Computed values

PBEsol run on rhombohedral Ga2CO [R-3m, No. 166] (remark: without LO-TO splitting) finished: highest-frequency Γ mode without LO–TO splitting = 605 cm^-1